## Ca₂CuF₈ [C2/m, no. 12]
SevenNet-l3i5 (machine-learned potential) results
G_Hill: 18.38 GPa
Hill-averaged Young's modulus: 50.27 GPa
polycrystalline Poisson's ratio ν (Hill average): 0.367
longitudinal sound velocity v_l (polycrystalline): 5.166 km s⁻¹
polycrystalline transverse sound velocity: 2.365 km s⁻¹
Debye temperature Θ_D from the average sound velocity: 332.6 K

## Mg₂In₂O₅ [P6₃/mmc, no. 194]
MACE-MPA-0 (machine-learned potential) results
G_Hill: 41.86 GPa
Hill-averaged Young's modulus: 112.7 GPa
single-crystal elastic constant C11: 192.4 GPa
single-crystal elastic constant C12: 134.0 GPa
single-crystal elastic constant C13: 68.55 GPa
single-crystal elastic constant C33: 186.4 GPa

## CaCdPH [P6₃mc, no. 186]
SevenNet-l3i5 (machine-learned potential) results
G_Hill: 26.81 GPa
Hill-averaged Young's modulus: 68.77 GPa
single-crystal elastic constant C11: 92.35 GPa
single-crystal elastic constant C12: 33.83 GPa
single-crystal elastic constant C13: 37.56 GPa
single-crystal elastic constant C33: 73.85 GPa

## Ni₂Cu₄Al₉ [P-3m1, no. 164]
EAM (force field) results
G_Hill: 9.20 GPa
Hill-averaged Young's modulus: 26.66 GPa
single-crystal elastic constant C11: 104.1 GPa
single-crystal elastic constant C12: 100.1 GPa
single-crystal elastic constant C13: 65.08 GPa
single-crystal elastic constant C33: 125.0 GPa

## ScPdSn₂ [P4/nmm, no. 129]
PET-OMat-S (machine-learned potential) results
G_Hill: 28.66 GPa
Hill-averaged Young's modulus: 75.77 GPa
single-crystal elastic constant C11: 101.0 GPa
single-crystal elastic constant C12: 60.01 GPa
single-crystal elastic constant C13: 49.63 GPa
single-crystal elastic constant C33: 117.3 GPa

## LaH₂Br [R-3m, no. 166]
rev-vdW-DF2 results
G_Hill: 20.36 GPa
Hill-averaged Young's modulus: 50.76 GPa
single-crystal elastic constant C11: 106.2 GPa
single-crystal elastic constant C12: 29.30 GPa
single-crystal elastic constant C13: 9.34 GPa

## Ag₅Cu₃ [P2/m, no. 10]
EAM (force field) results
G_Hill: 31.63 GPa
Hill-averaged Young's modulus: 87.31 GPa
polycrystalline Poisson's ratio ν (Hill average): 0.380
longitudinal sound velocity v_l (polycrystalline): 4.044 km s⁻¹
polycrystalline transverse sound velocity: 1.779 km s⁻¹
Debye temperature Θ_D from the average sound velocity: 241.6 K

## MnFeCo₂Ni₄ [Pmm2, no. 25]
PET-OMat-S (machine-learned potential) results
G_Hill: 86.19 GPa
Hill-averaged Young's modulus: 222.2 GPa
polycrystalline Poisson's ratio ν (Hill average): 0.289
longitudinal sound velocity v_l (polycrystalline): 5.793 km s⁻¹
polycrystalline transverse sound velocity: 3.155 km s⁻¹
Debye temperature Θ_D from the average sound velocity: 469.6 K

## PbAuF₅ [P-1, no. 2]
GGA-PBEsol results
G_Hill: 7.70 GPa
Hill-averaged Young's modulus: 18.66 GPa
polycrystalline Poisson's ratio ν (Hill average): 0.212
longitudinal sound velocity v_l (polycrystalline): 1.912 km s⁻¹
polycrystalline transverse sound velocity: 1.157 km s⁻¹

## V₁₁Mn [Immm, no. 71]
PET-OMat-S (machine-learned potential) results
G_Hill: 19.76 GPa
Hill-averaged Young's modulus: 57.17 GPa
polycrystalline Poisson's ratio ν (Hill average): 0.447
longitudinal sound velocity v_l (polycrystalline): 5.623 km s⁻¹
polycrystalline transverse sound velocity: 1.746 km s⁻¹
Debye temperature Θ_D from the average sound velocity: 251.0 K

## CsClF6 [R-3m]
GGA-PBEsol results
G_Hill: 3.26 GPa
Hill-averaged Young's modulus: 8.87 GPa
single-crystal elastic constant C11: 18.60 GPa
single-crystal elastic constant C12: 7.35 GPa
single-crystal elastic constant C13: 7.00 GPa

## Sc₆GeTe₃Se₂ [C2/m, no. 12], keeping the Y₆GeTe₃Se₂ lattice
MACE-MPA-0 (machine-learned potential) results
G_Hill: 24.47 GPa
Hill-averaged Young's modulus: 58.93 GPa
polycrystalline Poisson's ratio ν (Hill average): 0.204
longitudinal sound velocity v_l (polycrystalline): 3.817 km s⁻¹
polycrystalline transverse sound velocity: 2.327 km s⁻¹
Debye temperature Θ_D from the average sound velocity: 254.9 K